DFT results

According to ωB97M-V with measured sublimation enthalpies and rev-vdW-DF2's formation energy of the solid, the overall reaction WCl6(g) + 5 SiH2Cl2(g) = WSi2(s) + 3 SiCl2(g) + 10 HCl(g) (remark: this method missed its lab check) has a reaction enthalpy at 298 K of 5.79 eV.
According to r2SCAN-D4//ωB97X-D3(BJ), gaseous Pt(O2CH) (name: (formato)platinum) (remark: not checked against measurements; lacks the spin-orbit correction) has a vertical ionization energy of 9.14 eV.
At the RPBE ΔSCF on r2SCAN+rVV10 geometries level, a C atom (in C11H13Hf; bonded to 3 H and Hf) of reacted HfCp2Me2 (split into C11H13Hf (on O) and CH3 (on Ru)) on 0.25 ML O(hcp)/Ru(0001)-(2×2) (surface concentration Γ = 0.99 nm⁻²) (remark: not checked against measurements; other products may be lower) shows a core-level C 1s binding-energy shift (relative to C bonded to 3 H and Hf in gaseous HfCp2Me2, after adding the adsorbate-free surface's work function) of -0.69 eV.
At the r²SCAN level, Co at the Σ5 symmetric tilt grain boundary with [001] tilt axis and (310) GB plane in bcc Nb (A = 0.86 nm² per solute) (remark: this method missed its lab check; the two sides sheared, so it depends on the coverage) shows a segregation energy from a substitutional site in bulk Nb (negative if bound) (most stable site) of -0.89 eV.
According to optB88-vdW//r2SCAN+rVV10, bis(cyclopentadienyl)cobalt adsorbed on a full inhibitor layer of acetic acid (bound by AcOH + OH* → C2H3O2* + H2O; 0.7 per nm²) on SiOCH model surface of methylated a-SiO2 (2.8 Si-CH3/nm², 1.4 OH/nm²) (1.45 nm² of surface per supercell) (remark: not checked against measurements; one patch of a glass that a learned potential made; the slab may have a lower form) has a molecular adsorption energy (negative if bound) of -0.75 eV.
At the r2SCAN-D4//ωB97X-D3(BJ) level, the gas-phase dissociative ionization e⁻ + ZnMe(dmp) → ZnMe⁺ + dmp + 2 e⁻ (dmp: 3-dimethylaminopropyl) (remark: not checked against measurements) shows a thermochemical threshold energy at 0 K of 10.56 eV.
According to transition-state theory on rev-vdW-DF2 on r2SCAN+rVV10 geometries, one NH3 molecule in a-C:H with 36 at.% H (modeled as C96H54) (remark: not checked against measurements; the glass is a bond-switching model; for the intact gas, which may also react with the glass; uncertain by an order of magnitude or more; a real film may be far more permeable) has a log10 of the permeability in mol/(m s Pa) (dilute gas, 200 °C, median over 5 cells) of -33.8 and a log10 of the permeability in mol/(m s Pa) (dilute gas, 400 °C, median over 5 cells) of -28.3.
At the HSE06 on r2SCAN geometries level, an O atom (bonded to 1 In, 1 Ga and 1 Zn; 3.24 Å from the defect) at interstitial H (charge -1; as H on metal; nearest metals Zn at 1.7 Å, In at 2.0 Å, Zn at 2.1 Å, Ga at 2.7 Å and Ga at 3.4 Å) in non-crystalline InGaZnO4 formed by cooling at 270 kelvin per picosecond (remark: such values missed their lab check; a learned potential made the glass; usually not the lowest form at this charge) shows a quadrupole coupling C_Q of ¹⁷O of 5.08 MHz.
According to rev-vdW-DF2, dissociation of adsorbed HCHO into CH2* and O* on Si-terminated CoSi2(111) has a C-O distance in the transition state (breaking bond) of 1.86 Å, a magnitude of the transition state's imaginary frequency (rigid slab) of 442 cm-1, a net Bader charge on the adsorbate in the transition state of -1.59 e and a zero-point correction to the forward barrier of -0.06 eV.
According to harmonic transition-state theory on RPBE//rev-vdW-DF2, the reaction Mo((CH3)3CN)2(N(CH3)2)2* → Mo(CH3C(CH2)(CH3)N)((CH3)3CN)(N(CH3)2)2* + H* on Mo(110) precovered with 9.1 NH per nm² (slab area 1.75 × 10⁻¹⁴ cm² per cell) (remark: it may split as it lands; the layer rearranges into a higher form than its reference, and a lower one may exist; getting through the layer probably has a higher barrier; may be too fast, as any rise to the separated fragments isn't counted; the reactant is unbound in this method, so this means little) has a log10 of the forward rate constant in s⁻¹ (200 °C) of -28.2, a log10 of the forward rate constant in s⁻¹ (300 °C) of -22.1 and a log10 of the forward rate constant in s⁻¹ (400 °C) of -17.8.
According to LAK, Mg2TiIr5B2 (space group P4/mbm) (relaxed using the r2SCAN functional) has a ballistic conductance per area (across the (001) plane) of 0.439 ×10¹⁵ S/m², a ballistic conductance per area (across the (100) plane) of 0.264 ×10¹⁵ S/m², a ballistic conductance per area (across the (110) plane) of 0.251 ×10¹⁵ S/m², a ballistic conductance per area (across the (101) plane) of 0.426 ×10¹⁵ S/m² and a ballistic conductance per area (across the (111) plane) of 0.420 ×10¹⁵ S/m².
According to LAK on r2SCAN geometries, beta-Ga2O3 (C2/m) containing 1.6×10²¹ scandium atoms per cubic centimeter in place of 4.17% of its gallium atoms (charge-neutral periodic doping, site bonded to 6 oxygen atoms, cell fixed to the undoped r2SCAN lattice, dopant site symmetry m, no spin-orbit interaction) (remark: not checked against measurements) has a dopant scattering potential for electrons (rms matrix element times cell volume, between states 0.67 Å⁻¹ apart and 1.21 eV from the band edge) of 43 eV Å³.
At the r2SCAN+rVV10//rev-vdW-DF2 level, iPr-dad adsorbed on Ni/Si-terminated NiSi(111) (iPr-dad: 1,4-diisopropyl-1,4-diazabutadiene) (remark: the same calculation in rev-vdW-DF2 missed its lab check; the surface itself rearranges) shows an adsorption energy (negative if bound) of -4.00 eV and a formation energy (against CH4(g), NH3(g) and H2(g)) of 5.40 eV.
At the binary-encounter-Bethe (BEB) theory on Hartree-Fock orbitals with an ωB97M-V threshold level, gaseous CoBr3 (name: cobalt tribromide) (remark: not checked against measurements; Hartree-Fock's electronic state may differ from DFT's) shows a total electron-impact ionization cross section at 100 eV of 12.9 Å², a total electron-impact ionization cross section at 200 eV of 10.0 Å², a total electron-impact ionization cross section at 500 eV of 5.87 Å² and a total electron-impact ionization cross section at 1000 eV of 3.57 Å².
According to PBEsol ΔSCF on r2SCAN+rVV10 geometries, a surface Hf atom (bonded to 5 O and N, and to O of the adsorbate; 1.2 Å below the adsorbate-free surface's top heavy atom) beside reacted acetic acid (split into C2H3O2 (on Hf) and H (on N)) on aminated monoclinic HfO2(001), with 3.8 bridging NH2 and 3.8 bridging OH per nm² (coverage 0.95 per nm²) (remark: its lab check passed, but had no case like this; the surface is metastable, as it has a lower form; other products may be lower; less sure for a transition metal in a compound) has a core-level Hf 4f7/2 binding-energy shift (relative to the substrate's own line) of 0.01 eV.
According to rev-vdW-DF2, the Au adatom adsorbed above the outer Se atomic plane of free-standing monolayer Janus 2H-MoSSe has a most stable charge with Fermi level in mid gap of 0.00 e.